First-principles data

cubic Cu$_3$TaSe$_4$(110)/tetragonal CdZnTe$_2$(100) [zincblende (110)] junction by r2SCAN+rVV10 => work of interfacial separation 0.52 J m-2, shortest nearest-neighbour distance across the interface 2.47 Å, dipole-induced potential shift at the interface 0.73 eV